According to transition-state theory on HSE06-D3(BJ)//r²SCAN+rVV10, the reaction O-H* + WCl5 → O-WCl4* + HCl at a full inhibitor layer of aniline (bound by aniline + OH* → C6H6N* + H2O; 4.5 per nm²), less one molecule per cell, on amorphous Al2O3 with 7.2 OH per nm² (1.11 nm² cell, gas at 10 Pa) (remark: not checked against measurements; a surface atom is drawn up, over an unknown barrier; an unconfirmed saddle; one patch of a glass that a learned potential made; the slab has a lower form; with estimated vibrations) has a log10 of the net rate per site in s⁻¹, ignoring competing reactions (250 °C) of -12.3, a log10 of the net rate per site in s⁻¹, ignoring competing reactions (400 °C) of -9.7 and a log10 of the net rate per site in s⁻¹, ignoring competing reactions (550 °C) of -8.0. At the transition-state theory on rev-vdW-DF2//r²SCAN+rVV10 level, the reaction O-H* + HfCp(NMe2)3 → O-Hf(C5H5)(NMe2)2* + HNMe2 (HfCp(NMe2)3 = (cyclopentadienyl)tris(dimethylamido)hafnium) at a full inhibitor layer of 2,2,6,6-tetramethyl-3,5-heptanedione (enol) (bound by Hthd + OH* → C11H19O2* + H2O; 1.7 per nm²) on amorphous HfO₂ surface with an OH density of 6.7 nm⁻² (1.19 nm² supercell, gas pressure 10 Pa) (remark: not checked against measurements; from a constrained structure, not a true saddle; one patch of a glass that a learned potential made; the final products' energy is unknown; with estimated vibrations) shows a log10 of the net rate per site in s⁻¹, ignoring competing reactions (150 °C) of -53.8, a log10 of the net rate per site in s⁻¹, ignoring competing reactions (250 °C) of -44.9 and a log10 of the net rate per site in s⁻¹, ignoring competing reactions (350 °C) of -38.8. According to transition-state theory on rev-vdW-DF2//r²SCAN+rVV10, the reaction [C5HF6O2]* + Ru(tmm)(CO)3 → [C5HF6O2]Ru(tmm)(CO)2* + CO (Ru(tmm)(CO)3 = tricarbonyl(trimethylenemethane)ruthenium) at a full inhibitor layer of hexafluoroacetylacetone (enol) (bound by Hhfac → C5HO2F6* + ½ H2; 2.8 per nm²), less one molecule per cell, on bare TiN(100) surface (1.78 nm² supercell, gas pressure 10 Pa) (remark: not checked against measurements; a structure isn't fully relaxed; from a constrained structure, not a true saddle; its electronic state is in doubt; the final products' energy is unknown; with estimated vibrations) has a log10 of the net rate per site in s⁻¹, ignoring competing reactions (150 °C) of -37.9, a log10 of the net rate per site in s⁻¹, ignoring competing reactions (250 °C) of -31.1 and a log10 of the net rate per site in s⁻¹, ignoring competing reactions (350 °C) of -26.5. At the transition-state theory on rev-vdW-DF2//r²SCAN+rVV10 level, the reaction O-H* + Ru(EtCp)(NC4H4) → O-Ru(NC4H4)* + EtCpH (Ru(EtCp)(NC4H4) = (ethylcyclopentadienyl)(pyrrolyl)ruthenium) on amorphous SiO₂ with a methylated surface, used as a model of SiOCH, having 2.8 Si-CH₃ and 1.4 OH per square nanometer (1.45 nm² supercell, gas pressure 10 Pa) (remark: this method missed its lab check on sticking probabilities; a lower path may exist; one patch of a glass that a learned potential made; the product can fall back, so it assumes a further step that takes 1 s; the slab may have a lower form; with estimated vibrations) shows a log10 of the net rate per site in s⁻¹, ignoring competing reactions (150 °C) of -20.2, a log10 of the net rate per site in s⁻¹, ignoring competing reactions (250 °C) of -18.5, a log10 of the net rate per site in s⁻¹, ignoring competing reactions (350 °C) of -15.3 and a log10 of the net rate per site in s⁻¹, ignoring competing reactions (450 °C) of -12.9.